First-principles data

| compound | system | method | remark | result |
|---|---|---|---|---|
| EtSH adsorbed on bare α-Al2O3(0001) | coverage 0.73 per nm², intact | RPBE-D3//r²SCAN+rVV10 | not checked against measurements | adsorption energy (negative if bound) -1.34 eV |
| CO adsorbed on I-precovered Ru(0001) with 4.9 I atoms per nm² | 1.02 nm² cell | optB88-vdW//rev-vdW-DF2 | the same calculation in rev-vdW-DF2 missed its lab check on clean surfaces | adsorption energy (negative if bound) -1.99 eV; change in adsorption energy from the clean surface (positive if weaker) 0.00 eV |
| RuO4 adsorbed on Si(100)-(2×1), with one H on each dimer atom | coverage 0.85 per nm², intact | rev-vdW-DF2//r²SCAN+rVV10 | not checked against measurements; the gap nearly closes, so it's sensitive to the cell and method; at best metastable, as a reacted form is lower in r2SCAN+rVV10; a bond of the surface opens | adsorption energy (negative if bound) -2.94 eV |
| cyclo[C(CH2CH3)CH2CH2CH2CH](ads) on Rh(111) | - | rev-vdW-DF2 | this method missed its lab check | adsorption energy (negative if bound) -1.43 eV; formation energy (against CH4(g) and H2(g)) 4.45 eV |